Simulation summary

| formula | space group | case | theory | result |
|---|---|---|---|---|
| Rh3IrAl4 | P4/mmm | - | HSE06 | elastic stiffness constant C33 391.4 GPa; elastic stiffness constant C44 130.2 GPa; νH 0.263; aggregate compressional wave velocity VP 6.440 km s⁻¹; polycrystalline transverse sound velocity 3.652 km s⁻¹; Debye temperature from elastic wave velocities 512.4 K |
| C7H9NO6S | P-1 | at a pressure of 1.5 GPa | HSE06+D3(BJ) | theoretical energy gap 4.05 eV |